Computed values

We ran rev-vdW-DF2 on O2_ad → 2 O_ad on Pt(111) (remark: this method missed its lab check) and found that its barrier height from the adsorbed reactant to the transition state is 0.33 eV and its transition-state energy referenced to the vapor-phase reactant is -0.53 eV. When the reaction cyclo[C(CH3)CH2CHCHCHCH]* → PhMe* + H* on Mo(110) is calculated with rev-vdW-DF2, the breaking C-H bond distance at the TS is 1.43 Å, the transition-state imaginary-mode wavenumber with immobile slab atoms, sign dropped is 862 cm^-1, the net Bader charge on the adsorbate in the activated complex is -1.06 e and the zero-point energy correction to the forward activation energy is -0.11 eV. We ran HSE06 on r2SCAN geometries on an O atom (bonded to 1 In, 1 Ga and 2 Zn; 3.56 Å from the defect) at an O vacancy holding one H (charge +1; as H on metal; the missing O was bonded to 2 In and 1 Zn; nearest metals In at 1.9 Å, In at 2.2 Å, Zn at 3.0 Å, Ga at 3.2 Å and In at 3.7 Å) in a-InGaZnO (In:Ga:Zn = 3:1:1) (remark: such values missed their lab check; a learned potential made the glass; includes a lasting rearrangement of the glass) and found that its NQCC C_Q for ¹⁷O is 2.09 MHz. When the reaction Al(acac)I2* → Al(acac)I* + I* on Al/Rh-terminated RhAl(110) (acac: acetylacetonate) is calculated with harmonic transition-state theory on optB88-vdW//rev-vdW-DF2 (remark: the same calculation in rev-vdW-DF2 missed its lab check on barriers; a pose with a barely broken bond is lower; the barrier may be too low, as DFT didn't follow the whole path), the log10 of the reverse reaction rate per site in s⁻¹ at unit coverages and 300 °C is 10.5.